Within PBEsol (partly with r2SCAN force constants) + T-matrix and Boltzmann transport, Sc on Al's site in alpha-Al2O3 (R-3c) (charge -1, 1 unpaired electron, no free-carrier scattering, 1e20 defects/cm³) (remark: the same calculation in r2SCAN missed its lab check on dopants that give free carriers; the defect's scattering is probably a little low; leaves out scattering by the defect's spin or reorientation; sensitive to a small gap between the defect's levels) is found to have a ⟨τ_ph-def⁻¹⟩ at 2 THz (IFC perturbation only) of 0.33 ns⁻¹, a ⟨τ_ph-def⁻¹⟩ at 3 THz (IFC perturbation only) of 1.6 ns⁻¹, a ⟨τ_ph-def⁻¹⟩ at 4 THz (IFC perturbation only) of 5.3 ns⁻¹, a ⟨τ_ph-def⁻¹⟩ at 6 THz (IFC perturbation only) of 59 ns⁻¹, a ⟨τ_ph-def⁻¹⟩ at 8 THz (IFC perturbation only) of 95 ns⁻¹ and a ⟨τ_ph-def⁻¹⟩ at 12 THz (IFC perturbation only) of 120 ns⁻¹.
Within r2SCAN + T-matrix and Boltzmann transport, interstitial N (Nᵢ) in B4 ZnO (q = +1, S = 2/2, without phonon–carrier scattering, n_def = 1×10²⁰ cm⁻³) (remark: this method missed its lab check on dopants that give free carriers; the defect's scattering is probably a little low; leaves out scattering by the defect's spin or reorientation; the longest shear waves are probably too slow; rough, as an atom is too loosely held to be harmonic) is found to have a ⟨τ_ph-def⁻¹⟩ at 0.5 THz (IFC perturbation only) of 0.023 ns⁻¹ and a ⟨τ_ph-def⁻¹⟩ at 1 THz (IFC perturbation only) of 0.30 ns⁻¹.
Within PBEsol (partly with r2SCAN force constants) + T-matrix and Boltzmann transport, Si on the N site (Si_N) in wurtzite GaN (P6₃mc) (charge state q = 0, spin S = 1/2, defect density 1×10²⁰ cm⁻³) (remark: the same calculation in r2SCAN missed its lab check; leaves out scattering by the defect's spin or reorientation; the change in the bonds probably reaches beyond the atoms calculated; from a small supercell, whose images affect the defect strongly) is found to have a ⟨τ_ph-def⁻¹⟩ at 1 THz (IFC perturbation only) of 0.84 ns⁻¹, a ⟨τ_ph-def⁻¹⟩ at 1.5 THz (IFC perturbation only) of 5.2 ns⁻¹, a ⟨τ_ph-def⁻¹⟩ at 2 THz (IFC perturbation only) of 22 ns⁻¹, a ⟨τ_ph-def⁻¹⟩ at 3 THz (IFC perturbation only) of 130 ns⁻¹, a ⟨τ_ph-def⁻¹⟩ at 4 THz (IFC perturbation only) of 150 ns⁻¹ and a ⟨τ_ph-def⁻¹⟩ at 6 THz (IFC perturbation only) of 79 ns⁻¹.
Mg on the In site (Mg_In) in ZnInGaO₄ (R3m) (ordered host, 1×10²⁰ defects per cm³ in charge state -1, excluding free-carrier scattering) was studied in PBEsol (partly with r2SCAN force constants) + T-matrix and Boltzmann transport (remark: the same calculation in r2SCAN missed its lab check on dopants that give free carriers; the defect's scattering is probably a little low; the real, disordered material conducts heat much less well), where its ⟨τ_ph-def⁻¹⟩ at 3 THz (IFC perturbation only) equals 22 ns⁻¹.
Within HSE06 (partly with r2SCAN force constants) + T-matrix and Boltzmann transport, W on the C site (W_C) in 4H-SiC (P6₃mc) (4H polytype, hexagonal C site, charge state +2, W relaxed off-center, resembling a vacancy-interstitial pair, free-carrier scattering neglected, defect concentration 1×10²⁰ cm⁻³) (remark: the same calculation in r2SCAN missed its lab check on dopants that give free carriers; the defect's scattering is probably a little low; from a small supercell, whose images affect the defect strongly) is found to have a ⟨τ_ph-def⁻¹⟩ at 2 THz (IFC perturbation only) of 0.85 ns⁻¹, a ⟨τ_ph-def⁻¹⟩ at 3 THz (IFC perturbation only) of 6.2 ns⁻¹, a ⟨τ_ph-def⁻¹⟩ at 4 THz (IFC perturbation only) of 66 ns⁻¹, a ⟨τ_ph-def⁻¹⟩ at 6 THz (IFC perturbation only) of 89 ns⁻¹, a ⟨τ_ph-def⁻¹⟩ at 8 THz (IFC perturbation only) of 190 ns⁻¹ and a ⟨τ_ph-def⁻¹⟩ at 12 THz (IFC perturbation only) of 190 ns⁻¹.